zinc aluminum telluride [I-4, #82] by r²SCAN+rVV10 => κ_lat along the a axis at 300 K from the phonon Boltzmann equation in r2SCAN 6.11 W m⁻¹ K⁻¹, b-axis lattice thermal conductivity at 300 K from the Boltzmann transport equation with r2SCAN 6.11 W m⁻¹ K⁻¹, κL along c at 300 K (r2SCAN-BTE) 6.53 W m⁻¹ K⁻¹, phonon mean free path at 50% cumulative lattice thermal conductivity at 300 K (BTE, r2SCAN) 94.5 nm, direction-averaged phonon thermal conductivity of the isotopically pure crystal at 300 K from the Boltzmann transport equation with r2SCAN 6.46 W m⁻¹ K⁻¹, four-phonon contribution to the total scattering rate of heat-carrying phonons at 300 K (BTE, r2SCAN) 8.0 %
rhombohedral Al4C3 [R-3m] by r2SCAN meta-GGA => κ_lat along the a axis at 300 K from the phonon Boltzmann equation in r2SCAN 28.51 W m⁻¹ K⁻¹, b-axis lattice thermal conductivity at 300 K from the Boltzmann transport equation with r2SCAN 28.51 W m⁻¹ K⁻¹, κL along c at 300 K (r2SCAN-BTE) 28.24 W m⁻¹ K⁻¹, phonon mean free path at 50% cumulative lattice thermal conductivity at 300 K (BTE, r2SCAN) 53.8 nm, direction-averaged phonon thermal conductivity of the isotopically pure crystal at 300 K from the Boltzmann transport equation with r2SCAN 28.47 W m⁻¹ K⁻¹, four-phonon contribution to the total scattering rate of heat-carrying phonons at 300 K (BTE, r2SCAN) 4.1 %